Calculated properties

DFT (r2SCAN) run on Mo2MnB2 (P4/mbm), (301) surface finished: surface energy γ = 3.24 J/m²
DFT (r2SCAN) run on V2Mn4Al3 (P-3m1), (02-23) surface finished: surface energy γ = 1.87 J/m²